{"formula": "β-MoSi₂", "case": "substitutional Nb impurity at the Si site (NbSi), 1 in every 18 substituted", "xc": "LDA", "remark": "doubtful: it includes the strain energy of another functional's geometry", "substitutional energy [eV]": 2.40}
{"formula": "monoclinic Zr₃Nb₂CN₄", "sg": "#8", "case": "substitutional Ti impurity at the Nb site (TiNb) (next to 3 C and 3 N), 1 in every 6 substituted", "xc": "LDA", "remark": "doubtful: it includes the strain energy of another functional's geometry", "substitutional energy [eV]": -0.96}
{"formula": "Hf2Ti3C4", "sg": "C2/m", "case": "Si substituting for C (next to 1 Hf and 5 Ti), 1 in 12", "xc": "HSE06", "substitutional energy [eV]": 3.05}
{"formula": "tetragonal Sr₂Pd₄Ge₃Si", "sg": "#115", "case": "substitutional Au impurity at the Pd site (AuPd) (site 3 of 3), 1 in every 16 substituted", "xc": "r2SCAN", "substitutional energy [eV]": 0.48}
{"formula": "tetragonal CoSn₂", "sg": "#140", "case": "substitutional Ta impurity at the Sn site (TaSn), 1 in every 16 substituted", "xc": "TM", "remark": "doubtful: it includes the strain energy of another functional's geometry", "substitutional energy [eV]": 0.63}
{"formula": "rhombohedral NaLaTl₂I₆", "sg": "#146", "case": "substitutional Cd impurity at the Na site (CdNa), 1 in every 4 substituted", "xc": "r2SCAN", "remark": "doubtful: a missing or small moment may come from starting with too little spin, or none", "substitutional energy [eV]": 2.87}
{"formula": "cubic ZrCo₅", "sg": "#216", "case": "substitutional Ni impurity at the Co site (NiCo) (16-fold site), 1 in every 20 substituted", "xc": "SevenNet-0 (machine-learned potential)", "substitutional energy [eV]": -0.28}
{"formula": "orthorhombic RuAl₆", "sg": "#63", "case": "substitutional Sb impurity at the Al site (SbAl) (site 3 of 3), 1 in every 24 substituted", "xc": "r2SCAN", "substitutional energy [eV]": 1.71}
{"formula": "rhombohedral KRhTe₂", "sg": "#160", "case": "substitutional Pt impurity at the Rh site (PtRh), 1 in every 7 substituted", "xc": "HSE06", "remark": "doubtful: it includes the strain energy of another functional's geometry", "substitutional energy [eV]": 1.09}
{"formula": "monoclinic ZrSnS₃Se", "sg": "#12", "case": "substitutional Pb impurity at the Sn site (PbSn) (next to 4 S and 2 Se), 1 in every 4 substituted", "xc": "r2SCAN", "substitutional energy [eV]": 1.06}
{"formula": "rock-salt SnTe", "case": "substitutional Zr impurity at the Sn site (ZrSn), 1 in every 16 substituted", "xc": "HSE06", "remark": "doubtful: it includes the strain energy of another functional's geometry", "substitutional energy [eV]": -0.03}
{"formula": "LaPdGa", "sg": "P31m", "case": "Al substituting for Ga, 1 in 9", "xc": "r2SCAN", "substitutional energy [eV]": 0.08}
{"formula": "rhombohedral Y₃Zr₃TaN₈", "sg": "#166", "case": "substitutional Nb impurity at the Zr site (NbZr), 1 in every 12 substituted", "xc": "PBEsol", "remark": "doubtful", "substitutional energy [eV]": 1.33}
{"formula": "monoclinic KTaO₃", "sg": "#15", "case": "substitutional Ca impurity at the K site (CaK), 1 in every 8 substituted", "xc": "PET-OMat-S (machine-learned potential)", "substitutional energy [eV]": -1.56}
{"formula": "tetragonal MnAgIn₂Se₄", "sg": "#121", "case": "substitutional Sb impurity at the Se site (SbSe), 1 in every 16 substituted", "xc": "PBEsol", "substitutional energy [eV]": 0.75}
{"formula": "trigonal TaPt₃S₄Se₄", "sg": "#156", "case": "substitutional I impurity at the S site (IS) (site 4 of 4), 1 in every 12 substituted", "xc": "r²SCAN+D3(BJ)", "substitutional energy [eV]": 0.57}